Crystal	Space group	Case	Method	Result
IrPt3Rh4	#166	at 4.5 GPa	PET-OMat-S (machine-learned potential)	lowest zone-center optical phonon frequency (negative if imaginary) 101.0 cm-1
WNi3Zn2	#123	-	PBEsol	lowest zone-center optical phonon frequency (negative if imaginary) 95.85 cm-1; ρph(300 K) in the ab plane 11.52 μΩ cm; phonon-limited resistivity along the c axis at 300 K 11.81 μΩ cm; electron-phonon coupling strength λ 0.255; 300 K electron mean free path 10.03 nm
Cd4SSe2Te	#115	-	LDA	lowest zone-center optical phonon frequency (negative if imaginary) 31.27 cm-1
Ba2Ag2SeTeF2	#99	+3% biaxial strain in the (100) plane	HSE06	lowest zone-center optical phonon frequency (negative if imaginary) 36.81 cm-1
Hg2SSe	Pmc21	-	PET-OMat-S+D3(BJ) (machine-learned potential)	lowest zone-center optical phonon frequency (negative if imaginary) 18.71 cm-1
PtAl3	R-3m	-	r2SCAN	lowest zone-center optical phonon frequency (negative if imaginary) 111.5 cm-1
AgAlTe2	P-4m2	-	r2SCAN	lowest zone-center optical phonon frequency (negative if imaginary) 42.51 cm-1; orientation-averaged phonon thermal conductivity at 300 K 2.794 W m-1 K-1; phonon thermal conductivity κph in the plane normal to c at 300 K 3.108 W m-1 K-1; c-axis κ_lat at 300 K 2.165 W m-1 K-1; average κL at 300 K (isotopically pure) 2.814 W m-1 K-1
Nb3Cu2	#139	-	HSE06	lowest zone-center optical phonon frequency (negative if imaginary) 99.68 cm-1
wurtzite MgSe	#186	-	r2SCAN	lowest zone-center optical phonon frequency (negative if imaginary) 60.66 cm-1; orientation-averaged phonon thermal conductivity at 300 K 25.36 W m-1 K-1; phonon thermal conductivity κph in the plane normal to c at 300 K 24.21 W m-1 K-1; c-axis κ_lat at 300 K 27.66 W m-1 K-1; average κL at 300 K (isotopically pure) 28.07 W m-1 K-1
MoNiCuAl	F-43m	-	EAM (force field)	lowest zone-center optical phonon frequency (negative if imaginary) 162.3 cm-1
Cd3HgTe4	#160	at 0.5 GPa	PET-MAD-S 1.6 (machine-learned potential)	lowest zone-center optical phonon frequency (negative if imaginary) 12.10 cm-1
VMoN2	P312	-	PBEsol	lowest zone-center optical phonon frequency (negative if imaginary) 183.6 cm-1; ρph(300 K) in the ab plane 21.10 μΩ cm; phonon-limited resistivity along the c axis at 300 K 26.53 μΩ cm; electron-phonon coupling strength λ 0.834; 300 K electron mean free path 3.519 nm
BaHfSb2O8	#164	-	PBEsol+D3(BJ)	lowest zone-center optical phonon frequency (negative if imaginary) -70.99 cm-1; average high-frequency dielectric constant 3.671; direction-averaged n(0) 1.916; birefringence (ne − no) -0.040
Ag2ZnSnTe4	#82	-	LDA	lowest zone-center optical phonon frequency (negative if imaginary) 32.12 cm-1
ScZrTaO6	#102	-1.2% biaxial strain in the (001) plane	MACE-MPA-0+D3(BJ) (machine-learned potential)	lowest zone-center optical phonon frequency (negative if imaginary) 58.76 cm-1
SiC	#156	-	PET-OMAD-S (machine-learned potential)	lowest zone-center optical phonon frequency (negative if imaginary) 160.6 cm-1
AgPbSeF	#129	-0.5% biaxial strain in the (001) plane	r2SCAN	lowest zone-center optical phonon frequency (negative if imaginary) 33.41 cm-1; average high-frequency dielectric constant 8.503; direction-averaged n(0) 2.916
CaMgPH	R-3m	+2% biaxial strain in the (11-20) plane	MACE-MPA-0 (machine-learned potential)	lowest zone-center optical phonon frequency (negative if imaginary) 103.2 cm-1
CdScAsSe	#160	-	LDA	lowest zone-center optical phonon frequency (negative if imaginary) 31.22 cm-1
HfZr3N4	#221	-	PBEsol	lowest zone-center optical phonon frequency (negative if imaginary) 166.6 cm-1; electron-phonon coupling strength λ 0.673; 300 K electron mean free path 6.271 nm
BeCN2	#122	at 3 GPa	PBEsol	lowest zone-center optical phonon frequency (negative if imaginary) 130.2 cm-1; orientation-averaged phonon thermal conductivity at 300 K 26.29 W m-1 K-1; phonon thermal conductivity κph in the plane normal to c at 300 K 20.40 W m-1 K-1; c-axis κ_lat at 300 K 38.05 W m-1 K-1; average κL at 300 K (isotopically pure) 26.33 W m-1 K-1
Zn3S2Te	#44	-	PBEsol	lowest zone-center optical phonon frequency (negative if imaginary) 64.09 cm-1
Cd6S5Se	#160	-	PBEsol	lowest zone-center optical phonon frequency (negative if imaginary) 23.77 cm-1
Cs2TlCl3	Immm	-0.75% biaxial strain in the (001) plane	PET-OMAD-S+D3(BJ) (machine-learned potential)	lowest zone-center optical phonon frequency (negative if imaginary) -38.11 cm-1
W2Co	#65	-	HSE06	lowest zone-center optical phonon frequency (negative if imaginary) 96.80 cm-1
Y2SSe2	#166	-	rVV10	lowest zone-center optical phonon frequency (negative if imaginary) 53.65 cm-1
SrCaPtAu	#216	-	SG4	lowest zone-center optical phonon frequency (negative if imaginary) 51.07 cm-1
Al5P4As	I-4m2	-2.4% uniaxial strain along [100]	r2SCAN	lowest zone-center optical phonon frequency (negative if imaginary) 90.05 cm-1; orientation-averaged phonon thermal conductivity at 300 K 53.24 W m-1 K-1; phonon thermal conductivity κph in the plane normal to c at 300 K 63.17 W m-1 K-1; average κL at 300 K (isotopically pure) 53.24 W m-1 K-1
GeSi6C7	#160	-	r2SCAN	lowest zone-center optical phonon frequency (negative if imaginary) 109.7 cm-1; orientation-averaged phonon thermal conductivity at 300 K 222.0 W m-1 K-1; phonon thermal conductivity κph in the plane normal to c at 300 K 279.0 W m-1 K-1; c-axis κ_lat at 300 K 107.9 W m-1 K-1; average κL at 300 K (isotopically pure) 278.9 W m-1 K-1
Zn2SnSiAs4	I-42m	at 1 GPa	r2SCAN	lowest zone-center optical phonon frequency (negative if imaginary) 70.23 cm-1
AlB4P3As2	#160	at 6 GPa	PBEsol	lowest zone-center optical phonon frequency (negative if imaginary) 76.91 cm-1
Cu3Au-type TiIr3	-	-1% biaxial strain in the (001) plane	HSE06	lowest zone-center optical phonon frequency (negative if imaginary) 133.7 cm-1